Simulation summary

formula	symmetry	system	method	remark	result
orthorhombic Sc₃NiCu₂ (010) surface	Cmmm, no. 65	20.2 Å film	mBEEF	doubtful: it includes the strain energy of another functional's geometry	specific surface energy 1.33 J m⁻²
trigonal BaZn₂Bi₂ (101̄1) surface	P3̄m1, no. 164	10.8 Å film	DFT-HSE06	-	E_vac − E_VBM 3.83 eV